Computed values

oxygen vacancy with an added hydrogen atom near the interface of monoclinic HfO2(001) deposited on amorphous SiO2, 0.8 Å from interface 2 in m-HfO2; DFT-HSE06 (remark: one site in one model; includes a wider rearrangement of the stack; this method missed its lab check); (0/-1) charge transition level above the VBM of monoclinic HfO2 5.03 eV